Simulation summary

Within LAK on r2SCAN geometries, an H atom (of a hydroxyl; nearest O at 0.997 and 1.74 Å; its O has In at 2.19 Å (which has 6 O), In at 2.20 Å (5 O), In at 2.29 Å (5 O)) at interstitial H (charge +1; as a hydroxyl; nearest metals In at 2.5 Å, In at 2.7 Å, In at 2.7 Å, Zn at 2.7 Å and Ga at 2.7 Å) in amorphous InGaZnO4 (cooled at 3 K/ps) (remark: such values missed their lab check, which had only other elements; a learned potential made the glass) is found to have a ²H quadrupole coupling constant C_Q of 0.200 MHz and an asymmetry η$_Q$ of the quadrupole coupling tensor of 0.04.
wurtzite Al$_{0.83}$Sc$_{0.17}$N containing 2.08 at.% gadolinium relative to total cations (zero stress, one Al$_{39}$Sc$_8$GdN$_{48}$ special quasirandom structure (SQS)) was studied in r2SCAN+rVV10 (remark: this method missed its lab check), where its thickness-extensional coupling factor squared, k_t² equals 11.9 %.
Within transition-state theory on optB88-vdW//r2SCAN+rVV10, benzaldehyde adsorbed on bare W(110) (1.13 nm² cell) (remark: not checked against measurements) is found to have an activation energy for molecular desorption from the Arrhenius equation at 250 °C of 3.92 eV, a base-10 logarithm of the rate constant for desorption of the intact molecule in s⁻¹ at 150 °C of -26.7, a base-10 logarithm of the rate constant for desorption of the intact molecule in s⁻¹ at 250 °C of -17.8, a base-10 logarithm of the rate constant for desorption of the intact molecule in s⁻¹ at 350 °C of -11.7 and a base-10 logarithm of the rate constant for desorption of the intact molecule in s⁻¹ at 450 °C of -7.4.
The mean spectrum of 8 random O atoms in amorphous InGaZnO_x (In/Ga/Zn molar ratio 10/1/1) (defect-free, melt-quenched sample 2, broadened by 1 eV, energy scale aligned to the experimental peak of ZnO) was studied in LAK with a full core hole on r2SCAN geometries (remark: not checked against measurements; a learned potential made the glass), where its oxygen K-edge photoabsorption cross section at peak 1 of 2 equals 0.94 Mb and its O K-edge absorption cross section at the 2nd of 2 peaks equals 0.71 Mb.